{"formula": "cubic MgV4S8", "sg": "F-43m, cubic", "xc": "r2SCAN", "single-axis rms displacement u_rms (Mg, 298 K) [Å]": 0.091, "single-axis rms displacement u_rms (V, 298 K) [Å]": 0.080, "single-axis rms displacement u_rms (S, 298 K) [Å]": 0.085}
{"formula": "trigonal ordered Na0.5Li0.5NbSe2", "sg": "P-3m1, trigonal", "xc": "r2SCAN", "single-axis rms displacement u_rms (Na, 298 K) [Å]": 0.116, "single-axis rms displacement u_rms (Li, 298 K) [Å]": 0.140, "single-axis rms displacement u_rms (Nb, 298 K) [Å]": 0.068, "single-axis rms displacement u_rms (Se, 298 K) [Å]": 0.076}
{"formula": "tetragonal Ba4HfAs4", "sg": "P42/nmc, tetragonal", "xc": "r2SCAN+rVV10", "single-axis rms displacement u_rms (Ba, 298 K) [Å]": 0.123, "single-axis rms displacement u_rms (Hf, 298 K) [Å]": 0.095, "single-axis rms displacement u_rms (As, 298 K) [Å]": 0.120}
{"formula": "MnP-type palladium monosilicide", "xc": "r2SCAN", "single-axis rms displacement u_rms (Pd, 298 K) [Å]": 0.073, "single-axis rms displacement u_rms (Si, 298 K) [Å]": 0.075}
{"formula": "YAlIrO6", "sg": "P-31c", "xc": "r2SCAN", "single-axis rms displacement u_rms (Y, 298 K) [Å]": 0.071, "single-axis rms displacement u_rms (Al, 298 K) [Å]": 0.066, "single-axis rms displacement u_rms (Ir, 298 K) [Å]": 0.055, "single-axis rms displacement u_rms (O, 298 K) [Å]": 0.076}
{"formula": "cubic ScHf6N8", "sg": "Fm-3m, cubic", "xc": "r2SCAN", "single-axis rms displacement u_rms (Sc, 298 K) [Å]": 0.050, "single-axis rms displacement u_rms (Hf, 298 K) [Å]": 0.054, "single-axis rms displacement u_rms (N, 298 K) [Å]": 0.059}
{"formula": "monoclinic Rb4Fe2O5", "sg": "C2/c, monoclinic", "xc": "r2SCAN+U", "single-axis rms displacement u_rms (Rb, 298 K) [Å]": 0.143, "single-axis rms displacement u_rms (Fe, 298 K) [Å]": 0.105, "single-axis rms displacement u_rms (O, 298 K) [Å]": 0.141}
{"formula": "trigonal Sn2Sb2Te5", "sg": "P-3m1, trigonal", "xc": "r2SCAN+rVV10", "single-axis rms displacement u_rms (Sn, 298 K) [Å]": 0.119, "single-axis rms displacement u_rms (Sb, 298 K) [Å]": 0.127, "single-axis rms displacement u_rms (Te, 298 K) [Å]": 0.103}
{"formula": "monoclinic Mg2CdO3", "sg": "Cc, monoclinic", "xc": "r2SCAN", "single-axis rms displacement u_rms (Mg, 298 K) [Å]": 0.083, "single-axis rms displacement u_rms (Cd, 298 K) [Å]": 0.094, "single-axis rms displacement u_rms (O, 298 K) [Å]": 0.087}
{"formula": "Ba2NbN3", "sg": "C2/c", "xc": "r2SCAN", "single-axis rms displacement u_rms (Ba, 298 K) [Å]": 0.100, "single-axis rms displacement u_rms (Nb, 298 K) [Å]": 0.073, "single-axis rms displacement u_rms (N, 298 K) [Å]": 0.109}
{"formula": "monoclinic silicon ditelluride", "sg": "P21/c, monoclinic", "xc": "r2SCAN+rVV10", "single-axis rms displacement u_rms (Si, 298 K) [Å]": 0.136, "single-axis rms displacement u_rms (Te, 298 K) [Å]": 0.149}
{"formula": "rhombohedral Sr6CaSn(BO3)6", "sg": "R-3, rhombohedral", "xc": "r2SCAN", "single-axis rms displacement u_rms (Sr, 298 K) [Å]": 0.089, "single-axis rms displacement u_rms (Ca, 298 K) [Å]": 0.082, "single-axis rms displacement u_rms (Sn, 298 K) [Å]": 0.065, "single-axis rms displacement u_rms (B, 298 K) [Å]": 0.079, "single-axis rms displacement u_rms (O, 298 K) [Å]": 0.095}
{"formula": "monoclinic Rb3CuO2", "sg": "P21/c, monoclinic", "xc": "r2SCAN", "single-axis rms displacement u_rms (Rb, 298 K) [Å]": 0.152, "single-axis rms displacement u_rms (Cu, 298 K) [Å]": 0.128, "single-axis rms displacement u_rms (O, 298 K) [Å]": 0.162}
{"formula": "Ba2Mn2O5", "sg": "Pbam", "xc": "r2SCAN+U", "single-axis rms displacement u_rms (Ba, 298 K) [Å]": 0.071, "single-axis rms displacement u_rms (Mn, 298 K) [Å]": 0.060, "single-axis rms displacement u_rms (O, 298 K) [Å]": 0.082}
{"formula": "hexagonal Ti2Sn", "sg": "P63/mmc, hexagonal", "xc": "r2SCAN", "single-axis rms displacement u_rms (Ti, 298 K) [Å]": 0.077, "single-axis rms displacement u_rms (Sn, 298 K) [Å]": 0.073}
{"formula": "NiCrO(PO4)", "sg": "C2/c", "xc": "r2SCAN+U", "single-axis rms displacement u_rms (Ni, 298 K) [Å]": 0.065, "single-axis rms displacement u_rms (Cr, 298 K) [Å]": 0.055, "single-axis rms displacement u_rms (P, 298 K) [Å]": 0.054, "single-axis rms displacement u_rms (O, 298 K) [Å]": 0.078}